trigonal Li4Se3S (P3m1) by PBEsol → maximum zone-centre vibrational frequency of the computational cell 343.8 1/cm, ΔH_mix relative to LiS (P63/mmc) and LiSe (P63/mmc) 8.679 meV/atom
orthorhombic BaPbHfZrO6 (Pmmm) by MACE-MPA-0 (machine-learned potential) → maximum zone-centre vibrational frequency of the computational cell 746.8 1/cm
bromargyrite (silver(I) bromide) by PBEsol → maximum zone-centre vibrational frequency of the computational cell 134.5 1/cm
monoclinic Ag3InBi2O6 (C2/m) by PBEsol → maximum zone-centre vibrational frequency of the computational cell 562.8 1/cm
orthorhombic Mo2WO9 (Cmmm) by PET-OMat-S (machine-learned potential) → maximum zone-centre vibrational frequency of the computational cell 908.2 1/cm
AlN (aluminum nitride), two-dimensional structure by r²SCAN → maximum zone-centre vibrational frequency of the computational cell 938.1 1/cm
ZrSnO4 (I41/a) by MACE-MPA-0+D3(BJ) (machine-learned potential) → maximum zone-centre vibrational frequency of the computational cell 700.3 1/cm
cubic Na3LiCl4 (Pm-3m) by PBE → maximum zone-centre vibrational frequency of the computational cell 202.0 1/cm
tetragonal Al2InGaP4 (P-42m) by CHGNet 0.3.0 (machine-learned potential) → maximum zone-centre vibrational frequency of the computational cell 289.4 1/cm, ΔH_mix relative to In3GaP4 (P-43m) and Al3GaP4 (P-43m) -15.32 meV/atom
monoclinic In3Ga3Sb5As (Cm) by r²SCAN → maximum zone-centre vibrational frequency of the computational cell 226.2 1/cm, ΔH_mix relative to InGaSb2 (R3m) and InGaAs2 (R3m) -4.492 meV/atom
tetragonal NaBaIn2GaP4 (P-42m) by PET-MAD-S 1.6 (machine-learned potential) → maximum zone-centre vibrational frequency of the computational cell 401.9 1/cm
Hf2S2TeSe, sheet by PBEsol → maximum zone-centre vibrational frequency of the computational cell 302.8 1/cm